First-principles data

V12As7 in P-6
functional: DFT-r2SCAN
average Bader volume per V atom: 11.3 Å³
average Bader volume per As atom: 19.8 Å³

SrCoSeO6 in C2
functional: r²SCAN+U
average Bader volume per Sr atom: 17.4 Å³
average Bader volume per Co atom: 6.7 Å³
average Bader volume per Se atom: 6.3 Å³
average Bader volume per O atom: 13.4 Å³

Rh2SrSb2 in I4/mmm, No. 139
functional: DFT-r2SCAN
zz component of the Sb electric-field-gradient tensor in its principal axis system: 16.1 ×10²¹ V/m²
asymmetry parameter η of the Sb EFG tensor: 0.00
Sb quadrupolar coupling magnitude: 212 MHz
Sb NQR frequency ν_NQR (highest line): 63.5 MHz

La7Bi in Fm-3m
functional: DFT-r2SCAN
g(EF): 0.98 per eV per atom